Computed values

PBEsol+SOC gives the (110) face of Zr₅RuCo₄ (P4/mmm, no. 123) (4.5 Å thick film) (remark: doubtful: it includes the strain energy of another functional's geometry) a surface energy of 1.69 J/m².
DFT-r2SCAN predicts that S substituting for Te (next to 1 Ge and 2 Sb) in a sheet of GeSbTe3 (4.17% S) has a height between the outermost atoms of 7.335 Å, a mean distance from the doped site to its 3 nearest neighbours of 2.614 Å and a change in area per atom of -0.662 %.